First-principles data

RhZn2Ga (space group P63/mmc) | r²SCAN | electric field gradient V_zz at Ga 15.4 ×10²¹ V/m² | Ga-site field-gradient asymmetry parameter 0.00 | Ga quadrupolar coupling magnitude 63.8 MHz | highest Ga NQR frequency 31.9 MHz
Sc3CuAu2In3 (space group P-62m) | r²SCAN | imaginary dielectric function ε_2 (interband only) at 3 eV 16 | imaginary dielectric function ε_2 (interband only) at 5 eV 8.6
Pd12In3Sb (space group P4/mmm) | r²SCAN | unscreened Drude plasma frequency ħω_p 3.65 eV | lowest unscreened intraband plasma energy over electric-field directions 3.10 eV | −ε_1/ε_2 at 633 nm 0.28 | absorptance averaged over the solar spectrum in the opaque limit 36 % | fraction of daylight transmitted by a 10-nm-thick film 17 % | hyperbolic spectral bandwidth Δ(ħω) 0.00 eV
FrBCl4 (space group Pmn21) | r2SCAN+rVV10 | calculated smallest direct gap 6.01 eV | bandgap calculated with spin–orbit coupling (SOC) 5.95 eV | calculated spin-orbit-corrected direct band-gap energy 6.01 eV
BaZnInSn2 (space group I-4m2) | r²SCAN | first-neighbor distance r(Sn–Sn) 2.88 Å | In–Sn nearest-neighbor distance 2.89 Å | Zn–Sn nearest-neighbor distance 2.89 Å | Ba–Zn nearest-neighbor distance 3.78 Å
Rh4SiB (space group C2/c) | r²SCAN | avg. Bader vol. (Rh) 16.0 Å^3 | avg. Bader vol. (Si) 8.4 Å^3 | avg. Bader vol. (B) 6.6 Å^3
Cu2B2SeS3 (space group C2) | r²SCAN | elastic stiffness constant C46 -5.5 GPa
boron monosulfide (BS) (space group P-3m1) | r2SCAN+rVV10 | valence-band separation E_v1 − E_v2 1.64 eV